DFT results

1. NbRh(010) [P2₁/m], thickness t = 6.8 Å: hybrid DFT (HSE06) theoretical band gap 0.00 eV [observed: bulk NbRh (phase not stated): band gap = 0 eV (a metal, no gap)]
2. Hf₂NiZr [P4/mmm], gold-for-nickel substitution, substituted fraction x = 1/8: DFT (r2SCAN) DOS near E_F (about ±0.4 eV) 0.918 states/eV per atom
3. ZrSn2S5Se [Cm]: HSE06+D3 cell parameter a 13.86 Å, cell parameter along the b axis 3.668 Å, cell parameter along the c axis 8.905 Å, ρ 4.348 g/cm^3, mean nearest-neighbour (NN) spacing 2.557 Å, conventional unit-cell parameter β 106.7 °
4. CdMgSe₂ [I4̄2d]: hybrid DFT (HSE06) incompressibility 49 GPa
5. IrCo2Cu2Al5 [C2/m]: SevenNet-0 (machine-learned potential) heat of formation -0.46 eV/atom
6. ReS₄W [P1̄]: HSE06+D3(BJ) (remark: doubtful: it includes the strain energy of another functional's geometry) heat of formation -0.74 eV/atom
7. Ca2RuAlO6 [Fm-3m]: DFT (PBEsol) (remark: not the ground state; doubtful) Hill-averaged shear modulus G_H 100.8 GPa, VRH-averaged elastic modulus E 255.1 GPa, elastic stiffness c11 329.6 GPa, elastic stiffness c12 107.4 GPa, elastic stiffness c44 94.45 GPa, Γ-point frequency of the computational cell's topmost phonon branch 866.1 1/cm
8. Fe₄NiPt(110) [Pmmm], thickness t = 8.3 Å: DFT (r2SCAN) net magnetic moment μ 2.21 μB/atom
9. Ge₃Si₅ [I4̄2m]: DFT (r2SCAN) cell parameter a 5.517 Å, cell parameter along the c axis 11.03 Å, ρ 3.543 g/cm^3, mean nearest-neighbour (NN) spacing 2.374 Å, average distance from Si to its 4 nearest neighbors 2.383 Å
10. CdGaInO₄ [Cm], neutral vacant oxygen site (next to 1 Cd, 1 Ga and 2 In), supercell size: 28 atoms: DFT-LDA theoretical width of the largest electronic gap close to E_F 0.575 eV, theoretical energy gap between occupied and unoccupied states 0.575 eV
11. PSU(100) [P4/nmm], thickness t = 9.3 Å: DFT (PBEsol) net magnetic moment μ 0.73 μB/atom
12. Ca₄Pt₃ [R3̄m], neutral native platinum interstitial, supercell size: 28 atoms: DFT (PBEsol) DOS near E_F (about ±0.4 eV) 0.316 states/eV per atom
13. NbSe₆Ti₂ [C2/m]: r2SCAN+rVV10 ρ 5.400 g/cm^3, mean nearest-neighbour (NN) spacing 2.557 Å, cell parameter a 16.25 Å, cell parameter along the b axis 3.519 Å, cell parameter along the c axis 7.512 Å, conventional unit-cell parameter β 108.5 °
14. Au₃GeMg₄ [P4/mmm], neutral magnesium-on-gold antisite defect (next to 6 Au and 8 Mg), supercell size: 32 atoms: TM DOS near E_F (about ±0.4 eV) 0.287 states/eV per atom
15. Ag₅Mg₄PdPt₂ [Cm]: hybrid DFT (HSE06) DOS near E_F (about ±0.4 eV) 0.271 states/eV per atom
16. Br₄Cl₂PdRb₂ [I4/mmm], neutral palladium-on-bromine antisite defect, vs. pure elements, 36 atoms/cell: DFT (PBEsol) (remark: doubtful) defect formation energy 0.54 eV
17. Al₈IrRh₂ [P1], neutral nitrogen interstitial defect, supercell size: 33 atoms: DFT (PBEsol) DOS near E_F (about ±0.4 eV) 0.301 states/eV per atom
18. I₂PSbSr₄ [P2/m]: SCAN (remark: doubtful: it includes the strain energy of another functional's geometry) heat of formation -1.64 eV/atom
19. La₂RuSi [R3m]: MVS DOS near E_F (about ±0.2 eV) 0.948 states/eV per atom, mean Fermi speed 2.273 10⁵ m/s
20. Ag₃AlGa₂Se₆ [I4̄]: PET-OMat-S (machine-learned potential) incompressibility 51 GPa
21. Ga₂Sc₂Zr [P4/mbm], silicon-for-gallium substitution, substituted fraction x = 1/12: PET-OMAD-S (machine-learned potential) substitutional energy -0.68 eV
22. IrO2 [Pa-3], Cd substituting for Ir, 1 in 16: hybrid DFT (HSE06) (remark: doubtful: the average over energy may be far from the value at the Fermi level itself, and can even change the other way) DOS near E_F (about ±0.4 eV) 0.469 states/eV per atom
23. α-MoB2 [P6/mmm], Ga substituting for Mo, 1 in 8: DFT (r2SCAN) cell parameter a 3.011 Å, cell parameter along the c axis 3.352 Å, mean distance between the dopant and its 12 nearest neighbours 2.412 Å, change in cell volume per atom 0.422 %
24. C₅TaWZr₃ [R3m], vanadium-for-zirconium substitution (site 3 of 3), substituted fraction x = 1/12: DFT (PBEsol) (remark: doubtful: the result may have an error that comes from the set-up or the analysis) substitutional energy 1.35 eV